First-principles data

1. orthorhombic Cd$_2$ZnS$_3$ [Imm2, no. 44]: DD-RSH-CAM with spin-orbit coupling computed E$_g$^dir − E$_g$ (DD-RSH-CAM) 0.00 eV
2. Ba2MgTe3 [Pnma]: DD-RSH-CAM with spin-orbit coupling computed E$_g$^dir − E$_g$ (DD-RSH-CAM) 0.00 eV
3. hexagonal CaLa$_4$Si$_3$O$_{13}$ [P6$_3$, no. 173]: DD-RSH-CAM with spin-orbit coupling computed E$_g$^dir − E$_g$ (DD-RSH-CAM) 0.00 eV
4. monoclinic AlTaO$_4$ [C2/m, no. 12]: DD-RSH-CAM with spin-orbit coupling computed E$_g$^dir − E$_g$ (DD-RSH-CAM) 0.34 eV
5. Sr3V2O8 [R-3m]: DD-RSH-CAM with spin-orbit coupling computed E$_g$^dir − E$_g$ (DD-RSH-CAM) 0.23 eV
6. tetragonal ordered MgSe$_{0.2}$S$_{0.8}$ [I4/mmm, no. 139]: DD-RSH-CAM with spin-orbit coupling computed E$_g$^dir − E$_g$ (DD-RSH-CAM) 0.14 eV
7. monoclinic ordered LiTe$_{0.5}$S$_{1.5}$ [P2$_1$/c, no. 14]: DD-RSH-CAM with spin-orbit coupling computed E$_g$^dir − E$_g$ (DD-RSH-CAM) 0.04 eV
8. monoclinic Ba$_6$La$_2$In$_4$O$_{15}$ [Cc, no. 9]: DD-RSH-CAM with spin-orbit coupling computed E$_g$^dir − E$_g$ (DD-RSH-CAM) 0.01 eV
9. X2-Sc2SiO5 [C2/c]: DD-RSH-CAM computed E$_g$^dir − E$_g$ (DD-RSH-CAM) 0.04 eV
10. tetragonal Ag$_2$SiP$_2$ [I-42d, no. 122]: DD-RSH-CAM with spin-orbit coupling computed E$_g$^dir − E$_g$ (DD-RSH-CAM) 0.31 eV
11. monoclinic Ca$_3$PbTi$_4$O$_{12}$ [Pm, no. 6]: DD-RSH-CAM with spin-orbit coupling computed E$_g$^dir − E$_g$ (DD-RSH-CAM) 0.05 eV
12. rhombohedral SrCaU$_2$O$_8$ [R-3m, no. 166]: DD-RSH-CAM with spin-orbit coupling computed E$_g$^dir − E$_g$ (DD-RSH-CAM) 0.31 eV
13. orthorhombic HfSnO$_4$ [Cmmm, no. 65]: DD-RSH-CAM with spin-orbit coupling computed E$_g$^dir − E$_g$ (DD-RSH-CAM) 0.00 eV
14. Si2ON2 [Cmc21]: DD-RSH-CAM computed E$_g$^dir − E$_g$ (DD-RSH-CAM) 0.00 eV
15. trigonal Mg$_3$SeS$_2$ [P-3m1, no. 164]: DD-RSH-CAM with spin-orbit coupling computed E$_g$^dir − E$_g$ (DD-RSH-CAM) 0.87 eV
16. Dy2TeS2 [Immm]: DD-RSH-CAM (remark: 4f levels left out) computed E$_g$^dir − E$_g$ (DD-RSH-CAM) 0.36 eV
17. SrAl2O4 [P21]: DD-RSH-CAM with spin-orbit coupling computed E$_g$^dir − E$_g$ (DD-RSH-CAM) 0.11 eV
18. Cu2ZnSiS4 [Pmn21]: DD-RSH-CAM with spin-orbit coupling computed E$_g$^dir − E$_g$ (DD-RSH-CAM) 0.00 eV
19. orthorhombic InGaS$_3$ [Cmc2$_1$, no. 36]: DD-RSH-CAM with spin-orbit coupling computed E$_g$^dir − E$_g$ (DD-RSH-CAM) 0.14 eV
20. rhombohedral RbHf$_2$(AsO$_4$)$_3$ [R-3c, no. 167]: DD-RSH-CAM with spin-orbit coupling computed E$_g$^dir − E$_g$ (DD-RSH-CAM) 0.00 eV
21. tetragonal Cd$_4$Te$_2$SeS [I-4, no. 82]: DD-RSH-CAM with spin-orbit coupling computed E$_g$^dir − E$_g$ (DD-RSH-CAM) 0.00 eV
22. rhombohedral Ba$_3$La$_4$O$_9$ [R3, no. 146]: DD-RSH-CAM with spin-orbit coupling computed E$_g$^dir − E$_g$ (DD-RSH-CAM) 0.00 eV
23. monoclinic Cs$_2$Mg$_2$Te$_3$ [C2/m, no. 12]: DD-RSH-CAM with spin-orbit coupling computed E$_g$^dir − E$_g$ (DD-RSH-CAM) 0.05 eV
24. orthorhombic NaSi$_2$N$_3$ [Cmc2$_1$, no. 36]: DD-RSH-CAM computed E$_g$^dir − E$_g$ (DD-RSH-CAM) 0.08 eV
25. cadmoselite (CdSe): DD-RSH-CAM with spin-orbit coupling computed E$_g$^dir − E$_g$ (DD-RSH-CAM) 0.00 eV
26. tetragonal AgMg$_2$AlTe$_4$ [I-42m, no. 121]: DD-RSH-CAM with spin-orbit coupling computed E$_g$^dir − E$_g$ (DD-RSH-CAM) 0.00 eV
27. InBF4 [Pnma]: DD-RSH-CAM with spin-orbit coupling computed E$_g$^dir − E$_g$ (DD-RSH-CAM) 0.02 eV
28. monoclinic Zn$_2$Al$_2$S$_5$ [C2, no. 5]: DD-RSH-CAM with spin-orbit coupling computed E$_g$^dir − E$_g$ (DD-RSH-CAM) 0.16 eV
29. Cs2CdTe2 [Ibam]: DD-RSH-CAM with spin-orbit coupling computed E$_g$^dir − E$_g$ (DD-RSH-CAM) 0.01 eV
30. pseudowollastonite-type SrGeO$_3$ [C2/c, no. 15]: DD-RSH-CAM with spin-orbit coupling computed E$_g$^dir − E$_g$ (DD-RSH-CAM) 0.05 eV
31. rhombohedral Al$_4$C$_3$: DD-RSH-CAM computed E$_g$^dir − E$_g$ (DD-RSH-CAM) 0.74 eV
32. rhombohedral Mg$_3$WO$_6$ [R-3, no. 148]: DD-RSH-CAM with spin-orbit coupling computed E$_g$^dir − E$_g$ (DD-RSH-CAM) 0.12 eV